Simulation summary

## CaInI3 [P21/m, No. 11]
r2SCAN+rVV10 results
min. NN distance for In: 3.332 angstrom